α-aluminum oxide in R-3c, C–Zr defect pair (C_O–Zr_Al), charge +1, atom: O with 3 Al at 1.81 to 2.11 Å and 1 Zr at 1.98 Å, 2.0 Å from the defect by DFT (r2SCAN) => Bader charge of O (ground state) -1.55 e, change in the Bader charge of O (from the perfect crystal) 0.12 e
amorphous Ga-Zn oxide (Ga:Zn = 2:1), Ga atom (bonded to 4 O; 3.71 Å from the defect) at an O vacancy (charge +2; the missing O was bonded to 3 Ga; nearest metals Ga at 2.0 Å, Ga at 2.5 Å, Ga at 3.1 Å, Ga at 3.5 Å and Ga at 3.5 Å) by LAK on r²SCAN geometries (remark: such values missed their lab check; a learned potential made the glass; the sign means little, as η is near 1) => quadrupole coupling C_Q of ⁷¹Ga 10.5 MHz
the reaction HI* + O* → OH* + I* on Mo/Si-terminated tetragonal MoSi2(110) by rev-vdW-DF2 (remark: not checked against measurements) => reaction energy (each species adsorbed separately) -0.80 eV
baddeleyite-type hafnia, Sc–vacancy defect pair (Sc_Hf–V_O), on O bonded to 4 Hf at 2.20 Å on average, magnetization 1 μB per cell at charge 0 and 0 μB per cell at charge -1, not the lowest-energy form at charge 0 by DFT (r2SCAN) (remark: the host also self-traps holes; such values missed their lab check) => emission width at 0 K (hole capture at charge -1) 0.48 eV